At the hybrid DFT (HSE06) level, the germanium–niobium complex (Ge_Zr–Nb_Zr) in m-zirconia (charge 0, spin 1/2, about C1 symmetry, nucleus: Zr with 7 O at 2.05 to 2.28 Å, 3.65 Å from the atom with the most spin) (remark: hardly checked against measurements for such a metal; this charge is never the stable one; the isotropic part is numerically unsure by about 3 MHz; the isotropic part lacks core polarization) shows a ⁹¹Zr isotropic hyperfine coupling constant of -7.20 MHz. At the DD-PBE0 on HSE06 geometries level, the nitrogen–yttrium complex (N_O–Y_Hf) in HfZrO4 (HZO) (space group Pc, #7) (polar orthorhombic phase, Hf and Zr in alternate (001) planes, charge +3, spin 1/2, on the O site with 2 Hf and 1 Zr at a mean 2.11 Å, about C1 symmetry, nucleus: Zr with 6 O at 1.99 to 2.24 Å and 1 N at 2.26 Å, 2.26 Å from the atom with the most spin) (remark: the isotropic part is numerically unsure by about 3 MHz; the isotropic part lacks core polarization) shows a ⁹¹Zr isotropic hyperfine coupling constant of 11.4 MHz. At the PBEsol on HSE06 geometries level, the zinc–zirconium complex (Zn_Al–Zr_Al) in wurtzite aluminum nitride (charge +1, spin 1/2, about Cs symmetry, nucleus: Zr with 5 N at 2.03 to 2.93 Å, part of the defect, 4.98 Å from the atom with the most spin) (remark: the isotropic part is numerically unsure by about 3 MHz; the isotropic part lacks core polarization) shows a ⁹¹Zr isotropic hyperfine coupling constant of -12.5 MHz. According to hybrid DFT (HSE06), Ba on Hf's site next to Zr on Hf's site in monoclinic HfO2 (space group P21/c) (charge -1, spin 1/2, about C1 symmetry, nucleus: Zr with 7 O at 1.93 to 2.28 Å, part of the defect, 4.68 Å from the atom with the most spin) (remark: this charge is never the stable one; the isotropic part is numerically unsure by about 3 MHz; the isotropic part lacks core polarization) has a ⁹¹Zr isotropic hyperfine coupling constant of 0.14 MHz. According to DD-PBE0 on HSE06 geometries, the fluorine–zirconium complex (F_O–Zr_La) in hexagonal lanthanum oxide (charge -1, spin 1/2, on the O site with 6 La at a mean 2.73 Å, about C1 symmetry, nucleus: Zr with 5 O at 2.05 to 2.20 Å, part of the defect, 4.22 Å from the atom with the most spin) (remark: the cell is far too small for this state; the isotropic part is numerically unsure by about 3 MHz; the isotropic part lacks core polarization) has a ⁹¹Zr isotropic hyperfine coupling constant of 1.51 MHz. According to DD-PBE0 on HSE06 geometries, the nitrogen–phosphorus complex (N_O–P_Si) in ZrSiO4 (zirconium silicate) (space group I41/amd, #141) (charge +1, spin 1/2, about Cs symmetry, nucleus: Zr with 7 O at 2.09 to 2.30 Å and 1 N at 2.26 Å, 2.26 Å from the atom with the most spin) (remark: the isotropic part is numerically unsure by about 3 MHz; the isotropic part lacks core polarization) has a ⁹¹Zr isotropic hyperfine coupling constant of 11.8 MHz. According to DD-PBE0 on HSE06 geometries, the zinc–zirconium complex (Zn_Al–Zr_Al) in corundum (alumina) (charge +1, spin 1/2, about C1 symmetry, nucleus: Zr with 6 O at 1.96 to 2.19 Å, part of the defect, 4.28 Å from the atom with the most spin) (remark: the isotropic part is numerically unsure by about 3 MHz; the isotropic part lacks core polarization) has a ⁹¹Zr isotropic hyperfine coupling constant of 0.00 MHz.